{"compound": "Cu4PbSrO6", "space_group": "C2/m", "method": "LAK", "remark": "doubtful: it includes the strain energy of another functional's geometry", "ΔE_mix vs. Cmmm SrCu2O3 and Cmmm PbCu2O3 [meV atom⁻¹]": -2.915}